[DFT (r2SCAN)] ordered Mg0.4Cd0.2Zn0.4S in I-4m2: formation energy = -1.21 eV/atom
[DFT (r2SCAN)] KMn15S15Cl in Cm: V/N = 22.2 Å³ per atom